Calculated properties

Q: What does r²SCAN+rVV10 give for Mo(CO)6 adsorbed on a full inhibitor layer of N,N-dimethylaniline (bound by PhNMe2 → C8H10N* + ½ H2; 2.2 per nm²) on TiN (100), bare (simulation cell cross-section 1.78 nm²)?
A: The closest approach of the molecule's O to any inhibitor H atom is 2.64 angstrom, the precursor Mo height above the top non-hydrogen atom of the undisturbed layer is 2.7 angstrom and the sum of the Bader net atomic charges over the adsorbed molecule is -0.04 e.